Calculated properties

With r2SCAN, we obtain for Au7Zn2 [P-3m1] a free-carrier plasma energy without interband screening of 8.18 eV, a smallest principal value of unscreened ħω_p of 7.37 eV, a −Re(ε)/Im(ε) at a wavelength of 633 nm of 3.4, a percentage of solar radiation absorbed by an opaque slab of 18 %, a visible light transmittance of a 10 nm film of 50 % and a hyperbolic window width of 0.00 eV.